Calculated properties

With r²SCAN, we obtain for Cs2Ru(NO)(C2O4)Cl3 (P-1) an energy above the convex hull of 107 meV atom⁻¹, an E_coh per atom of 4.61 eV/atom and a ρ of 3.28 g/cc.
With r2SCAN+rVV10, we obtain for C7H6BrCl (Pna21) an energy above the convex hull of 147 meV atom⁻¹, an E_coh per atom of 4.78 eV/atom and a ρ of 1.90 g/cc.
Calculations on RbCrSn2Cl8 (P-1) with r2SCAN+U+rVV10 yield an energy above the convex hull of 23 meV atom⁻¹, a ρ of 3.28 g/cc and a formation energy E_f calculated with spin–orbit coupling (SOC) of -1.421 eV/atom.
With r2SCAN+U+rVV10, we obtain for Na2NiCl5 (P21/m) an energy above the convex hull of 137 meV atom⁻¹ and a ρ of 2.40 g/cc.